DFT results

Formula, Symmetry, Method, DOS near EF (about ±0.2 eV) [states/eV per atom]
Ba2Zr2Se3Te3, P-6m2, BLYP, 0.287